Simulation summary

crystal	space group	case	functional	remark	result
gas-phase formation of IrI(CO)3 and HCl from IrCl(CO)3 and HI by protonolysis	-	-	transition-state theory with Eckart tunneling on ωB97M-V//ωB97X-D3(BJ)	this method missed its lab check on rates	log₁₀ reaction probability per collision (100 °C, high-pressure limit) -7.9; log₁₀ reaction probability per collision (200 °C, high-pressure limit) -7.1; log₁₀ reaction probability per collision (300 °C, high-pressure limit) -6.5; log₁₀ reaction probability per collision (400 °C, high-pressure limit) -6.1
reaction Al(CH3CH(CH2)CH3)(MeCp)* → Al(MeCp)* + CH3CH(CH2)CH3* on Al-terminated D023-ZrAl3(110)	-	-	rev-vdW-DF2	this method missed its lab check; the saddle has no imaginary mode on a rigid slab	Ea from the adsorbed reactant 0.14 eV
reaction Cu(P(CH3)3)(acac)* → Cu(P(CH3)3)* + acac* on Al-terminated θ-CuAl2(001) precovered with 2.7 CH3CH(CH2)CH3 per nm²	-	1.83 nm² cell, acac: acetylacetonate	harmonic transition-state theory on optB88-vdW//rev-vdW-DF2	the same calculation in rev-vdW-DF2 missed its lab check on clean surfaces' barriers; the layer rearranges into a higher form than its reference, and a lower one may exist; the search may have missed a lower arrangement of the layer; no saddle, as the path falls straight to the products; may be too fast, as any rise to the separated fragments isn't counted	log10 of the probability of reaction per impinging gas molecule at 300 °C, provided the layer does not block it 0.0
gas-phase formation of Sn(OH)4 and HCl from Sn(OH)3Cl and H2O by protonolysis	-	-	ωB97M-V//ωB97X-D3(BJ)	this method missed its lab check on activation energies; the saddle lies below the separated products	H(TS) − H(separated reactants) at 298 K on the singlet (S = 0) surface 34.1 kJ mol⁻¹
La- and Mo-codoped o-ZrO2 (Pca2₁), La at 6.25% and Mo at 3.12% of the cation sublattice	-	cell relaxed to zero stress, single Zr29La2MoO64 SQS, lowest-energy polarization inversion path found with no imposed uniformity, 32 f.u.	DFT-r2SCAN	not checked against measurements	switching barrier Eb 10.5 meV per formula unit
amorphous ternary oxide containing gallium and zinc in a mole ratio of 2 to 1	-	Ga atom (with a share of the trapped electrons; neighbours O at 1.89, 1.91 and 1.97 Å; nearest metal Ga at 2.53 Å; 3.12 Å from the defect) at an O vacancy holding one H (charge -1; as H on metal; the missing O was bonded to 2 Ga and 1 Zn; nearest metals Ga at 1.8 Å, Ga at 1.9 Å, Ga at 3.1 Å, Ga at 3.1 Å and Zn at 3.3 Å)	DFT-r2SCAN	a learned potential made the glass; metals trap two of the electrons	gain ΔNs in sphere-integrated s-state occupation, referenced to the same atom in the defect-free system 0.09
α-cristobalite SiO2(101) with 4.9 single silanols per nm²	-	band of the Si-O stretch of OH bonded to Si (mixed with the motion of the slab's own bonds; bend of OH bonded to Si; the higher in wavenumber of 2 such; 2 modes per cell) at the reacting site after the step O-H* + SiMe3(OEt) → O-SiMe2(OEt)* + CH4, 1.6 nm² cell	DFT-PBEsol	not checked against measurements; the product may have lower forms; rough, from few k-points	infrared intensity per cell, sum of the two in-plane polarizations 140 km/mol
AlMe2(OiPr) adsorbed on bare Al(111)	-	associative (non-dissociative) adsorption at 0.91 nm⁻²	vdW-DF2	-	closest bonding distance of adsorbate O to surface Al 1.88 angstrom
α-Al2O3	R-3c	Cl on O's site next to Ge on Al's site, charge -1, spin 1/2, about C1 symmetry, nucleus: O with 3 Al at 1.78 to 1.88 Å, 2.84 Å from the atom with the most spin	DFT-HSE06	-	oxygen-17 hyperfine interaction tensor eigenvalue closest to zero -18.5 MHz; ¹⁷O principal hyperfine coupling constant (middle by magnitude) -18.6 MHz; largest-magnitude principal value of the ¹⁷O hyperfine tensor -30.2 MHz; core contribution to the ¹⁷O Fermi contact term 2.67 MHz
reaction Co(CH2CHCH2)(CO)3* → Co(CO)3* + CH2CHCH2* on Si-terminated CoSi2(111) whose surface already holds 5.4 CH3 per nm²	-	lateral cell area: 1.49 nm²	harmonic transition-state theory on optB88-vdW//rev-vdW-DF2	the same calculation in rev-vdW-DF2 missed its lab check on clean surfaces' barriers; the barrier may be far too high, as the path may not begin at the reactant's lowest pose; the surface itself rearranges; a lower path may have been missed; may be too fast, as any rise to the separated fragments isn't counted	log10 of the probability of reaction per impinging gas molecule at 300 °C, provided the layer does not block it -5.2
reaction chd* → cyclo[CH2CHCHCHCHCH]* + H* on Mo(110) precovered with 2.3 (EtCp) per nm²	-	1.75 nm² cell, chd: 1,3-cyclohexadiene	harmonic transition-state theory on optB88-vdW//rev-vdW-DF2	the same calculation in rev-vdW-DF2 missed its lab check on clean surfaces' barriers; may be too fast, as any rise to the separated fragments isn't counted	log10(k1/s⁻¹), forward step, T = 200 °C 12.1; log10(k1/s⁻¹), forward step, T = 300 °C 12.3; log10(k1/s⁻¹), forward step, T = 400 °C 12.4
amorphous ternary oxide containing gallium and zinc in a mole ratio of 1 to 2	-	Zn atom (bonded to 4 O; 2.96 Å from the defect) at interstitial H (charge -1; as H on metal; nearest metals Zn at 1.7 Å, Zn at 1.8 Å, Zn at 2.7 Å, Zn at 3.0 Å and Zn at 3.3 Å)	HSE06 on r2SCAN geometries	such values missed their lab check; a learned potential made the glass; usually not the lowest form at this charge; includes a lasting rearrangement of the glass	⁶⁷Zn quadrupole coupling C_Q (eQV_zz/h) 34.6 MHz
ordered Hf0.5Zr0.5O2	Pc	N_O-Sr_Hf, polar o-phase, (001) planes stacked Hf/Zr/Hf/Zr, q = +1, O site with 2 × d(Hf–O) of 2.04–2.13 Å and 1 × d(Zr–O) of 2.17 Å	DFT-r2SCAN	such values missed their lab check, which had only other elements	initial-state Zr 3d core-level binding energy shift relative to the pristine crystal for an atom 2.7 Å from the defect center -0.03 eV; initial-state Hf 4f core-level binding energy shift relative to the pristine crystal for an atom 3.0 Å from the defect center 0.13 eV; initial-state Hf 4f core-level binding energy shift relative to the pristine crystal for an atom 3.4 Å from the defect center 0.19 eV; initial-state Hf 4f core-level binding energy shift relative to the pristine crystal for an atom 3.8 Å from the defect center 0.36 eV
bare wz-ZnO(10-10) surface	-	reaction Ta(NMe2)5 → Ta(NMe2)4* + NMe2* (dissociative adsorption), lateral cell area of 1.34 nm²	HSE06-D3(BJ)//r2SCAN+rVV10	not checked against measurements; a structure isn't fully relaxed; charge probably enters the slab's conduction band, so it's sensitive to the k-mesh and method	reaction energy at the most stable site found, from separated reactants to product -2.96 eV
Al3Cu2	P-3m1	freestanding 0.78 nm thick membrane with (10-10) surface orientation, made, conduction along [1-210] at 300 K, 7 layers of atoms, each face ending in aluminum	DFT-r2SCAN	not checked against measurements	ballistic conductance per unit width for a Fermi level shift of -0.2 eV 7.74 G₀/nm; ballistic conductance per unit width for a Fermi level shift of -0.1 eV 7.99 G₀/nm; ballistic conductance per unit width for a Fermi level shift of +0.1 eV 9.27 G₀/nm; ballistic conductance per unit width for a Fermi level shift of +0.2 eV 8.24 G₀/nm
the gas-phase addition Mo((CH3)3CN)2(N(CH3)2)2 + BH3 → MoH(BH2NC(CH3)3)((CH3)3CN)(N(CH3)2)2	-	-	ωB97X-D3(BJ)	a species has a lower, rearranged form	B···H distance for the cleaved bond in the product 2.82 angstrom; Mayer bond index for the cleaved B-H bond in the product 0.00; length of the new molybdenum–hydrogen bond in the reaction product 1.71 angstrom; MBO of the newly formed Mo–H bond in the product 0.89; length of the new boron–nitrogen bond in the reaction product 1.38 angstrom; MBO of the newly formed B–N bond in the product 1.33
clean Ru(0001)	-	reaction CCTBA → CO* + C11H10Co2O5* (dissociative adsorption), lateral cell area of 1.01 nm²	rev-vdW-DF2//r2SCAN+rVV10	not checked against measurements	pre-reaction adsorption energy, negative when bound -0.57 eV; ΔE_rxn from the separated reactants to the product -3.21 eV; reaction energy at the most stable site found, from separated reactants to product -5.74 eV
adsorbed Cl atom on the Si-terminated Mo3Si(110) surface precovered with 7.4 Br atoms/nm²	-	lateral cell area: 1.35 nm²	r2SCAN+rVV10//rev-vdW-DF2	the same calculation in rev-vdW-DF2 missed its lab check on clean surfaces	energy of adsorption (negative = exothermic) -2.50 eV; adsorption energy relative to that on the clean surface (positive = destabilized) 0.85 eV
Zn at the Σ3 (111)[1-10] symmetric tilt grain boundary (coherent twin) in fcc Ir	-	substituting for Ir, 3.12 solute atoms per nm²	PBEsol + Landauer transport	the same calculation in r2SCAN missed its lab check on pure metals' clean boundaries; may not be converged	solute-induced increase in specific grain boundary resistance 0.253 fΩ m²; areal resistance 0.349 fΩ m²; average electron reflection coefficient 40.0 %; specific Landauer conductance (per unit area) 1.147 ×10¹⁵ S/m²
aqueous-phase reaction of H3PO4 with the cyclic silicon nitride cluster SiF2NH(SiH2NH) that breaks the Si–N bond of SiF2-NH	-	microsolvated by 3 extra waters, 1 mol/L etchant, associative route	ωB97M-V/SMD//B3LYP-D4	this method missed its lab check	Gibbs free energy of the reactant complex relative to the separated reactants at 25 °C 30.3 kJ mol⁻¹; Gibbs free energy of the first intermediate (adduct) relative to the separated reactants at 25 °C 25.1 kJ mol⁻¹; TS2 free energy vs. free reactants (2 H transfers, 25 °C) 33.1 kJ mol⁻¹; second-intermediate free energy referenced to the free reactants (adduct, 25 °C) -58.4 kJ mol⁻¹; Gibbs energy ΔG of transition state 3 (hydrogen transfer step) with respect to infinitely separated reactants at 25 °C -34.9 kJ mol⁻¹; Gibbs energy ΔG at 25 °C of the third intermediate (an adduct) referenced to infinitely separated reactants -35.2 kJ mol⁻¹
wurtzite AlN	P63mc	C on N's site next to Y on Al's site, in its lowest form at each charge	DFT-HSE06	not checked against measurements	Ω_rel at q = 0 15.4 Å³; dE_f/dε for biaxial strain in the (001) plane, tension positive, q = 0 -416 meV/%; strain derivative of the defect formation energy under uniaxial tension along [100], charge state 0 -148 meV/%
H-terminated Ge(111) with one H per top-layer Ge atom	-	etch step (*Ge)Ge(OH)3 + H(g) → *Ge• + GeH(OH)3(g) (H• breaking the last Ge-Ge back bond), A = 1.25 nm² per surface cell	HSE06-D3(BJ)//r2SCAN+rVV10 with a ωB97M-V cluster correction	r2SCAN+rVV10 missed its lab check on barriers; no saddle was found; semilocal DFT tends to lower or remove radicals' barriers	overall activation energy with desorption included, taken as the largest climb from any state to a later one 0.39 eV
individual Ir adatom at the Pt(111) B-step with triangular microfacets	-	-	RPBE	the same calculation in r2SCAN+rVV10 missed its lab check on barriers; functionals disagree on its spin	hop barrier on the terrace at the top of the step 0.291 eV; step-edge diffusion barrier (hopping along the step's foot) 0.675 eV; activation energy for hopping down over the step edge, starting at the upper edge 0.721 eV; Ehrlich–Schwoebel barrier for hopping (step-descent saddle energy minus terrace saddle energy) 0.130 eV; step-edge exchange barrier for downward transport, referenced to the adatom at the upper edge 0.454 eV; ΔEES for the exchange mechanism, ETS(descent) − ETS(terrace) -0.137 eV
β-trisilicon tetranitride	-	Ti_Si-V_N, 3-coordinate N site, mean N–Si bond length 1.73 Å, spin-only moments 0 μB (charge +3) and 1 μB (charge +2), charge +2 in a higher-lying local minimum	DFT-r2SCAN	it has rearranged away from the named sites; one charge is never the lowest (negative U); this method missed its lab check	trap level Et − Ev (+3/+2) 0.90 eV; trap depth Ec − Et (+3/+2) 4.09 eV
the reaction CHCCH* → CHCC* + H* on Al/Ru-terminated RuAl(110)	-	-	harmonic transition-state theory on r2SCAN+rVV10//rev-vdW-DF2	the same calculation in rev-vdW-DF2 missed its lab check on barriers; the slab's lower magnetic state isn't used	log10(k1/s⁻¹), forward step, T = 200 °C 8.5; log10(k1/s⁻¹), forward step, T = 300 °C 9.4; log10(k1/s⁻¹), forward step, T = 400 °C 10.0; log10 kb (s⁻¹ per site, unit coverages) at 300 °C 4.8
anatase TiO2(101) fluorinated to 5.2 terminal and 5.2 bridging F per nm², following replacement of 0.9 O per nm² with 2 F apiece	-	A = 1.16 nm² per surface cell	r2SCAN+rVV10	a rebuilt layer, which a real surface needn't reach	ΔV_vac relative to the unmodified surface, referenced to the bulk-like potential in the slab interior -0.28 eV
ferroelectric orthorhombic hafnium dioxide	-	F_O-F_O, charge +1, spin 1/2, on the O site with 3 Hf at a mean 2.10 Å and the O site with 3 Hf at a mean 2.10 Å, about C1 symmetry, nucleus: Hf with 7 O at 2.05 to 2.23 Å, 3.34 Å from the atom with the most spin	PBEsol on HSE06 geometries	this charge is never the stable one; the electron may be partly the host's own	N↑ − N↓ in the atom's Voronoi cell 0.024 electrons
gaseous Ir(hfac)(NH2)2(CO)	-	hfac: hexafluoroacetylacetonate	ωB97X-D3(BJ)	-	net dipole moment 2.61 D
reaction Cu(CF2C(O)CHC(CF3)O)(cod)* → Cu(cod)* + CF2C(O)CHC(CF3)O* on Al/Cu-terminated η2-CuAl(001) (axes b < c < a)	-	cod: 1,5-cyclooctadiene	RPBE//rev-vdW-DF2	the top lies below the separated reactants or products	Ea from the adsorbed reactant -0.12 eV
amorphous ternary oxide containing gallium and zinc in a mole ratio of 1 to 1	-	Zn atom (bonded to 4 O; 3.98 Å from the defect) at an O vacancy (charge +2; the missing O was bonded to 4 Zn; nearest metals Zn at 1.8 Å, Zn at 2.1 Å, Zn at 2.4 Å, Zn at 2.5 Å and Ga at 3.0 Å)	LAK on r2SCAN geometries	such values missed their lab check; a learned potential made the glass	⁶⁷Zn quadrupole coupling C_Q (eQV_zz/h) 21.0 MHz
amorphous ternary oxide containing indium and gallium in a mole ratio of 2 to 1	-	In atom (bonded to 6 O; 2.75 Å from the defect) at interstitial H (charge +1; as a hydroxyl; nearest metals In at 2.5 Å, In at 2.7 Å, Ga at 2.7 Å, In at 2.7 Å and In at 2.9 Å)	HSE06 on r2SCAN geometries	such values missed their lab check, which had only other elements; a learned potential made the glass	¹¹⁵In quadrupolar coupling constant C_Q 148 MHz
F occupying the oxygen site in a-InGaZnO4 cooled from the melt at 270 K/ps	-	fourfold-coordinated O site, originally 1.84 Å from Ga, 1.98 and 2.15 Å from two Zn, 2.20 Å from In	DD-PBE0	a learned potential made the glass; not checked against measurements; one site in one model	Fermi level, counted upwards from the conduction band minimum, at which the ion takes two electrons and parts into a neutral O vacancy and a distant ion (charge +1) 0.11 eV